Computed values

formula; case; method; remark; result
PH3 adsorbed on fluorinated hexagonal La2O3(0001), with 15.0 F per nm²; coverage 0.83 per nm², intact; r2SCAN+rVV10; "one of several forms of this termination; the surface is metastable, as it has a lower form"; "surface deformation energy 0.03 eV; energy cost of distorting the adsorbate from its free geometry to its adsorbed geometry 0.02 eV; interaction energy of the deformed adsorbate and surface -0.51 eV; non-local van der Waals contribution to the adsorption energy -0.12 eV; change in zero-point energy upon adsorption 0.05 eV; maximum harmonic frequency of the adsorbate 2448 cm-1"
AlI3 on Al3Ta(110) with Al termination and an Br precoverage of 7.2 per nm²; 1.4 nm² cell; rev-vdW-DF2; "the surface itself rearranges; the layer rearranges into a lower form than its reference; an adsorbed state may be short-lived; the layer has a lower arrangement that the search missed; may include a further rebuilding of the surface"; "q_Bader(ads) 0.04 e; ΔΦ (after minus before adsorption) 0.48 eV; maximum harmonic vibrational wavenumber of the adsorbate 384 cm-1"